Cd3Zn3S2Se4 (space group No. 6), As substitutional on S (next to 2 Cd and 2 Zn), 1/4 substitution by r2SCAN meta-GGA -> unit-cell parameter a 7.063 Å, lattice parameter b 4.108 Å, c-axis length 10.24 Å, ⟨dNN⟩ (dopant site, 4-fold coordination) 2.485 Å, volume change per atom 0.977 %